Calculated properties

With DFT (r2SCAN), we obtain for HfSb2 (P4/nmm) a minimum plasma frequency over all directions of 2.24 eV, a highest Drude plasma frequency along any direction of 4.96 eV, an RMS Fermi velocity v_F,rms of 6.58 10⁵ m/s, a ρ_0λ of 19.2 10⁻¹⁶ Ω m², a resistivity times electron mean free path along the axis where the product is smallest of 14.6 10⁻¹⁶ Ω m² and a ρ_0λ along the worst transport axis of 51.4 10⁻¹⁶ Ω m².

Calculations on LaNaSe2 (R-3m) (element: Na) with DFT (r2SCAN) yield a lowest r2SCAN phonon frequency among zone-center optical and cell-doubling modes of 34 cm-1.

Calculations on PtTeSe (P3m1) with DFT (PBEsol) yield a resistivity of a square wire of width 8 nm at room temperature of 46.5 μΩ·cm.

Calculations on Ag5RbSe3 (P4/nbm) (element: Rb) with r²SCAN+rVV10, harmonic yield a lowest Γ-point optical phonon frequency (r2SCAN, negative if imaginary) of 31 cm-1, a highest Γ-point phonon frequency without LO-TO splitting (r2SCAN) of 175 cm-1, a min. cell-doubling phonon freq. (r2SCAN, imaginary as negative) of -10 cm-1, a r²SCAN minimum phonon frequency (negative if imaginary, otherwise set to 0) of -10 cm-1 and a max. phonon freq. (r2SCAN) of 179 cm-1.